DFT results

Within optB88-vdW//rev-vdW-DF2, AlClF(a) → AlCl(a) + F(a) on RuAl(110)-Al/Ru (remark: this method puts whole depositions too far uphill) is found to have a reaction energy (each species adsorbed separately) of 0.55 eV.

Within HSE06-D3(BJ)//r²SCAN+rVV10, the reaction I* + H* → HI(g) (recombinative desorption) at two bonded surface atoms (Ge-I and Ge-H) on otherwise H-passivated Ge(110) surface (1.36 nm² surface cell) (remark: not checked against measurements) is found to have a reaction energy (to the separated products) of 2.52 eV, a reaction energy (to the adsorbed products, before desorption) of 2.00 eV and a desorption energy of the gaseous product of 0.52 eV.

the surface reaction NH₂_ads → NH_ads + H_ads on single-crystal Rh(100) was studied in optB88-vdW//rev-vdW-DF2 (remark: not checked against measurements), where its reaction energy (each species adsorbed separately) equals -0.10 eV.

Within RPBE//rev-vdW-DF2, N₂O* dissociation to N₂* and O* on the PhEt-covered Mo(110) surface (1.7 PhEt/nm²) (1.75 nm² cell, PhEt: ethylbenzene) (remark: not checked against measurements; it may split as it lands; the search may have missed a lower arrangement of the layer) is found to have a reaction energy (each species adsorbed separately) of -3.10 eV.